| Formula | Symmetry | Case | Functional | Remark | Result |
|---|---|---|---|---|---|
| CrB-type molybdenum monoboride | - | DFT-r2SCAN optimised structure, c0 < a0 < b0 | LAK + Boltzmann transport with a constant relaxation time | the same calculation in r2SCAN missed its lab check on Hall coefficients for a constant mean free path | 295 K ordinary Hall coeff. (low field, B along a, − for electrons, + for holes) -0.821 ×10⁻¹⁰ m³/C; ordinary low-field Hall coefficient RH for B ∥ b at 295 K (negative for electrons) -0.833 ×10⁻¹⁰ m³/C; low-field ordinary Hall coefficient RH at 295 K for B ∥ c -1.95 ×10⁻¹⁰ m³/C; orientationally averaged weak-field ordinary Hall coefficient at 295 K -1.20 ×10⁻¹⁰ m³/C |
| L12 Rh₃Ti | - | crystal structure from r2SCAN | r2SCAN + Boltzmann transport with a constant mean free path | this method missed its lab check | ordinary low-field Hall coefficient RH at 295 K (negative for electrons) 1.38 ×10⁻¹⁰ m³/C |
| 4H-Ag | P63/mmc | r2SCAN structure | LAK + Boltzmann transport with a constant relaxation time | the same calculation in r2SCAN missed its lab check on Hall coefficients for a constant mean free path | 295 K ordinary Hall coeff. (low field, B along a, − for electrons, + for holes) -1.00 ×10⁻¹⁰ m³/C; low-field ordinary Hall coefficient RH at 295 K for B ∥ c -0.833 ×10⁻¹⁰ m³/C; orientationally averaged weak-field ordinary Hall coefficient at 295 K -0.946 ×10⁻¹⁰ m³/C |
| Heusler Cu2ZrAl | Fm-3m | r2SCAN structure | r2SCAN + spin-orbit coupling + Boltzmann transport with a constant relaxation time | the same calculation in r2SCAN missed its lab check on Hall coefficients for a constant mean free path | ordinary low-field Hall coefficient RH at 295 K (negative for electrons) -2.24 ×10⁻¹⁰ m³/C |